With HSE06 hybrid DFT, we obtain for Sb substituting for P (site 2 of 2) in Al3NPAs (space group P1) (1 in 8) (remark: doubtful: the cell isn't fully relaxed) a calculated gap between filled and empty levels of 0.086 eV. With r2SCAN-L, we obtain for a neutral Sn-on-Se antisite in SnSSe (space group P63mc) (24-atom cell) (remark: doubtful: a label or description may not fit the structure that was computed) a calculated gap between filled and empty levels of 0.000 eV. With B1WC, we obtain for a neutral Zn-site vacancy (V_Zn) (site 5 of 5) in Cd5Zn5S8Se2 (space group #8) (40-atom supercell) a calculated gap between filled and empty levels of 0.000 eV. Calculations on Na at the Ti position (Na_Ti) in TiO2-II (sublattice concentration 1/8) with HSE06 hybrid DFT yield a calculated gap between filled and empty levels of 1.912 eV, a net spin moment of the cell of 3 μB and a largest spin moment on one atom of 0.705 μB. With DFT (PBEsol), we obtain for a neutral interstitial Li atom (Li_i) in CdHg2Te3 (space group #156) (36-atom supercell) a calculated gap between filled and empty levels of 0.000 eV. Calculations on a neutral Te-site vacancy (V_Te) (3-fold site) in Ca2NiTe4O10Cl2 (space group #2) (38-atom supercell) with HSE06 hybrid DFT yield a calculated gap between filled and empty levels of 1.379 eV, a net spin moment of the cell of 4 μB and a largest spin moment on one atom of 0.890 μB. With DFT-LDA, we obtain for N substituting for O (2-fold site) in Ni2V2O7 (space group C2/m) (1 in 21) (remark: doubtful: the moment doesn't fit the electron count, so bands are partly filled on this k-mesh) a calculated gap between filled and empty levels of 0.000 eV. With r2SCAN+SOC, we obtain for Si2GeSn (space group #40) a calculated gap between filled and empty levels of 0.000 eV. Calculations on Bi at the Te position (Bi_Te) (site 1 of 2) in CdZn5S4Te2 (space group #156) (sublattice concentration 1/8) with HSE06 hybrid DFT (remark: doubtful: a missing or small moment may come from starting with too little spin, or none) yield a calculated gap between filled and empty levels of 0.000 eV, a net spin moment of the cell of 0.000 μB and a largest spin moment on one atom of 0.000 μB. With DFT (PBEsol), we obtain for Na at the Pb position (Na_Pb) in rocksalt PbSe (space group #225) (sublattice concentration 1/16) a calculated gap between filled and empty levels of 0.000 eV. Calculations on a neutral interstitial O atom (O_i) in In5As2Sb3 (space group #8) (30-atom supercell) with HSE06 hybrid DFT yield a calculated gap between filled and empty levels of 0.198 eV. Calculations on Cl at the O position (Cl_O) (site 3 of 4) in Cu3Nb2O8 (space group #2) (6.25% Cl substitution) with HISS (remark: not the ground state) yield a calculated gap between filled and empty levels of 0.801 eV, a net spin moment of the cell of 5 μB and a largest spin moment on one atom of 0.796 μB.